Task: estimate the r²SCAN result for monoclinic Ba₂Pd(PO₄)₂ (C2/m).
Answer: stiffness coefficient c11 112 GPa, stiffness coefficient c12 51.9 GPa, stiffness coefficient c13 38.1 GPa, stiffness coefficient c22 156 GPa, stiffness coefficient c23 31.8 GPa and stiffness coefficient c33 99.6 GPa

Q: What does r²SCAN+rVV10 give for C12H28Cd3N30O2 (C2)?
A: The stiffness coefficient c46 is -0.3 GPa.